fluorinated Ia-3 Y₂O₃(111) carrying 9.3 F per square nanometre, etch step *YF2 + *O + HF(g) + HF(g) → *YF2-F + *O-H + HF(g) (HF splitting its H-F bond over YF2 and O, with a second HF as the proton's relay), at a site with one Y that starts bonded to O at 2.20, O at 2.22, O at 2.28, O at 2.33, F at 2.29 and F at 2.38 Å, 1.94 nm² cell / r2SCAN+rVV10 (remark: the surface has many forms, and lower ones may exist) / ΔZPE for co-adsorption of both molecules prior to reaction: 0.15 eV / ZPVE term in ΔEr (sep. reactants → sep. products): 0.10 eV
amorphous Ga-Zn-O with Ga:Zn = 1:5, O atom (bonded to 2 Ga and 2 Zn; 3.18 Å from the defect) at an O vacancy (charge +2; the missing O was bonded to 1 Ga and 2 Zn; nearest metals Zn at 1.8 Å, Zn at 1.8 Å, Ga at 2.9 Å, Zn at 3.1 Å and Zn at 3.5 Å) / r²SCAN (remark: such values missed their lab check; a learned potential made the glass) / ¹⁷O C_Q: 1.11 MHz / EFG tensor asymmetry: 0.74
(CH₃)₃CNH₂ adsorbed on Mo(110) with an Br precoverage of 5.3 nm⁻², 1.12 nm² cell / rev-vdW-DF2 (remark: the layer rearranges into a higher form than its reference, and a lower one may exist) / nearest-neighbour N_ads–Mo_surf distance: 2.36 Å / longest C–C bond in the adsorbed species: 1.54 Å / length of the C–N bond in the adsorbed state: 1.51 Å
c-boron nitride, interstitial Pd atom / G0W0@r2SCAN + r2SCAN relaxation energies (remark: a lower state may be missing; not converged with the cell's size; less sure for a partly filled d or f shell; an unsure finite-size correction; the host's gap may be too narrow; not checked against measurements) / transition level (2+/0) above Ev: 2.67 eV
cubic gallium monoarsenide, Mo atom occupying a Ga lattice site, net spin 2 μB at charge +1 and 1 μB at charge 0 / HSE (remark: the spin is unsure; such barriers missed their lab check, and real ones can be far lower) / ΔEb for electron capture, q = +1 (classical, from potential energy curves along the configuration coordinate): 0.76 eV / nonradiative electron capture barrier in the Marcus approximation, charge state +1 before capture: 0.81 eV / classical barrier for hole capture at charge state 0 (configuration-coordinate diagram): 2.09 eV / nonradiative hole capture barrier in the Marcus approximation, charge state 0 before capture: 1.80 eV
Ca₂Pt₂Cd (Immm) / PBEsol + Boltzmann transport (remark: the same calculation in r2SCAN missed its lab check) / a-axis electron mean free path at 295 K, ρλ/ρph: 13.0 nm / electron mean free path in the b direction at 295 K, as the ρλ product over the electron-phonon resistivity: 13.1 nm / electron mean free path in the c direction at 295 K, as the ρλ product over the electron-phonon resistivity: 15.4 nm / current-weighted electron MFP along a at 295 K: 14.1 nm / b-axis electron mean free path at 295 K (current-weighted average): 14.0 nm / current-weighted electron MFP along c at 295 K: 16.7 nm
Be-doped 4H-SiC (P6₃mc, 1.56% of C sites substituted, 7.6×10²⁰ cm⁻³), periodic array of neutral dopants, site beside 4 Si (quasi-cubic), at the undoped r2SCAN lattice, site symmetry 3m, no spin-orbit coupling / LAK on r2SCAN geometries (remark: not checked against measurements; another form is close in energy, and other methods may prefer it) / doping-induced shift of the lowest level of the split conduction band edge (minority spin): 0.016 eV / spectral wt. (lowest CB-edge sublevel, minority spin): 60 % / doping-induced energy shift of the second-lowest CBM sublevel, minority spin: 0.161 eV / spectral weight of the next-to-lowest minority-spin level formed by the splitting of the bottom of the conduction band: 31 %
surface reaction MoCl₅* + Si* → MoCl₄* + SiCl* on tetragonal MoSi₂(110) with a mixed Mo/Si surface termination / optB88-vdW//rev-vdW-DF2 (remark: the same calculation in rev-vdW-DF2 missed its lab check) / transition-state energy relative to the separately adsorbed reactants: 0.71 eV
PbTiO₃ perovskite, (110) film at +2% biaxial strain, space group P1, pseudocubic axes a ≤ b / GGA-PBEsol (remark: the same calculation in r2SCAN+rVV10 missed its lab check; the cell is polar, so this may be a frozen ferroelectric's response; r2SCAN+rVV10 missed a lab check of how strain shifts anatase's soft mode) / soft-mode wavenumber along a: 84 cm⁻¹ / soft-mode frequency along the b axis: 63 cm⁻¹ / c-axis soft-mode frequency: 63 cm⁻¹ / Δε_soft/ε_ion along a: 0.56 / relative weight of the soft mode in the phonon part of the permittivity (E ∥ b): 0.56 / soft-mode share of the c-axis lattice permittivity: 0.83
CH₃CH₂OH* → CH₃CHOH* + H* on Ru(0001) with 2.9 trimethylenemethane units per nm² preadsorbed, 1.02 nm² cell, tmm: trimethylenemethane / r2SCAN+rVV10//rev-vdW-DF2 (remark: the same calculation in rev-vdW-DF2 missed its lab check on clean surfaces' barriers; it binds differently on the clean surface) / ΔETS relative to the clean surface (gas-phase reference for both): 1.15 eV
monoclinic hafnium dioxide (P2₁/c), complex formed by a Sc atom occupying a Hf lattice site and a F atom occupying an O lattice site, charge +1, spin 1/2, on the O site with 3 Hf at a mean 2.08 Å, about C1 symmetry, nucleus: Hf with 7 O at 2.04 to 2.23 Å, 2.17 Å from the atom with the most spin / PBEsol on HSE06 geometries / Voronoi atomic spin population ρ: -0.011 electrons
gaseous Hf(iPr)(NMe2)3, name: tris(dimethylamido)(isopropyl)hafnium / r2SCAN-D4//ωB97X-D3(BJ) (remark: not checked against measurements; the ion is at best metastable) / EA_ad: -0.48 eV / vertical detachment energy of the anion: 0.46 eV
amorphous InGaZnO₄ quenched at 3 K/ps, metal atom (of those within 4 Å) whose 1s level changes most at an O vacancy (charge +2) / HSE06 on r2SCAN geometries (remark: such values missed their lab check; a learned potential made the glass; some sites include a lasting rearrangement of the glass) / mean absolute ⁶⁷Zn NQCC (C_Q) across 12 sites where that atom is Zn: 37.5 MHz / 12-site minimum of the magnitude of C_Q = eQV_zz/h for Zn-67 where the atom in question is Zn: 20.3 MHz / maximum absolute nuclear quadrupole coupling constant C_Q of zinc-67 among 12 sites where that atom is zinc: 55.1 MHz / standard deviation (1σ) of the magnitude of the ⁶⁷Zn quadrupolar coupling constant C_Q over 12 Zn sites: 12.9 MHz / size of the quadrupole coupling C_Q of ⁶⁷Zn, mean over the 8 sites where it's bonded to 4 O: 29.9 MHz
alpha-cristobalite SiO₂ (101) surface carrying 4.9 × 10¹⁴ single silanols/cm², band of the Hf-O stretch of OH bonded to Hf (mixed with the bend of OH bonded to Hf; the 3rd highest in wavenumber of 3 such; 2 modes per cell) at the reacting site before the step Hf-O-H* + GaMe3 → Hf-O-GaMe2* + CH4 (earlier: HfCl4 binds at O-H and loses Cl as HCl, then H2O replaces the grafted group's Cl with OH, releasing HCl (three times)), 1.6 nm² cell / r2SCAN+rVV10 (remark: such values missed their lab check in r2SCAN+rVV10) / harmonic vibrational frequency of the band's lowest mode: 536 cm⁻¹ / ν̃_harm of the band's highest-wavenumber component: 552 cm⁻¹ / ν̃_harm (E ⊥ surface): 538 cm⁻¹ / harmonic vibrational frequency (E ∥ surface): 546 cm⁻¹
ceria (CeO2) (Fm-3m), Sc on Ce's site, charge -1 / r²SCAN (remark: such values missed their lab check, which had only other elements) / mean initial-state Ce 3d binding energy shift of 7 atoms at 3.8 Å from the defect centre, relative to the pristine crystal: -0.17 eV
α-Al2O3 (R-3c), Zr on Al's site next to interstitial H, charge -1, spin 1/2, about C1 symmetry / PBEsol on HSE06 geometries / net spin magnetization summed over all Al sites: 0.06 electrons / net spin magnetization summed over all H sites: 0.06 electrons / net spin magnetization summed over all O sites: 0.28 electrons / net spin magnetization summed over all Zr sites: 0.61 electrons